First-principles data

With r2SCAN shifted to the HSE06 gap, we obtain for Ba2CaMgAl2F14 in C2/c a n(0) of 1.47, an electronic part of the relative permittivity (εel) of 2.15, a refractive index n (λ = 589 nm) of 1.47, a long-wavelength refractive-index anisotropy of 0.003, a birefringence Δn at 589 nm of 0.003 and a constringence of 110. Experimentally, it has a refractive index of 1.441 (usovite, at 589 nm, least principal value). Calculations on HgCdPCl2 in C2/m with r2SCAN+rVV10 shifted to the HSE06 gap yield a n(0) of 2.35, an electronic part of the relative permittivity (εel) of 5.52, a refractive index n (λ = 589 nm) of 2.48, a long-wavelength refractive-index anisotropy of 0.169, a birefringence Δn at 589 nm of 0.224 and a constringence of 13. Calculations on Rb₂KRuO₄ in C2, No. 5 with r2SCAN shifted to the HSE06 gap yield a n(0) of 1.84, an electronic part of the relative permittivity (εel) of 3.40, a refractive index n (λ = 589 nm) of 1.96, a long-wavelength refractive-index anisotropy of 0.121, a birefringence Δn at 589 nm of 0.178 and a threshold energy for direct absorption of 1 per micrometer of 2.27 eV. With r2SCAN shifted to the HSE06 gap, we obtain for Ba₂Sr(BO₃)₂ in C2/m, No. 12 a n(0) of 1.75, an electronic part of the relative permittivity (εel) of 3.07, a refractive index n (λ = 589 nm) of 1.77, a long-wavelength refractive-index anisotropy of 0.073, a birefringence Δn at 589 nm of 0.077 and a constringence of 55.